Computed values

formula	symmetry	theory	volume [Å3/atom]
Hf3Co2Ga3	Cmcm	DFT-r2SCAN	16.1
YTiSb	#129	DFT-r2SCAN	23.4
Hf2ZnB2	Cmmm, no. 65	DFT-r2SCAN	13.0
Co2NiZn	P4mm	DFT-r2SCAN	11.3
Mg$_3$PtIn	#59	DFT-r2SCAN	20.4
CaLa$_4$N$_4$	#87	DFT-r2SCAN	20.3
AgCu$_2$F$_6$	#14	r²SCAN+U	12.6
Sc3ZrMn8	P1	DFT-r2SCAN	16.7
V$_2$Ni$_2$Pd	#127	DFT-r2SCAN	12.6
Ca$_2$AgGeSi$_2$	#69	DFT-r2SCAN	21.9
PbInTiBr$_6$	#1	r²SCAN+U+rVV10	30.6
Ca2Ag	I4/mcm	DFT-r2SCAN	31.1
Cr$_2$AsP	#59	DFT-r2SCAN	15.6
Fe$_5$NiRh$_2$	#139	DFT-r2SCAN	12.5
Sr2CuAsN	P21/m	DFT-r2SCAN	21.9
La6RhPt2	P21/c	DFT-r2SCAN	31.3
RbK4Br5	Immm	r²SCAN+rVV10	36.0
Cs$_2$Co$_3$F$_8$	#12	r²SCAN+U	17.8
BaAuSn$_2$	#63	DFT-r2SCAN	29.1
SrPt$_2$ZnIn	#119	DFT-r2SCAN	21.4
C14H16Cl2GaNP2S2	P-1	r²SCAN+rVV10	12.3
PdAgZn$_5$	#74	DFT-r2SCAN	15.5
Ra2DyCu2CoO7	Pmmm	r²SCAN+U	14.0
ScTiCuZn	#216	DFT-r2SCAN	16.3